Simulation summary

Crystal	Case	Theory	Remark	log10 of the first-order rate constant for reaction of the adsorbed species, in s⁻¹, at 250 °C
non-crystalline HfO₂ with 6.7 surface OH groups per square nanometer	reaction O-[C3H9Si]* + HfCpCl3 → O-Hf(C5H5)Cl2* + [C3H9Si]Cl (HfCpCl3 = trichloro(cyclopentadienyl)hafnium) at a full inhibitor layer of (dimethylamino)trimethylsilane (bound by SiMe3(NMe2) + H* → SiC3H9* + C2H7N; 2.5 per nm²), 10 Pa gas pressure, 1.19 nm² cell	transition-state theory on HSE06-D3(BJ)//r2SCAN+rVV10	not checked against measurements; one patch of a glass that a learned potential made; with estimated vibrations	-12.0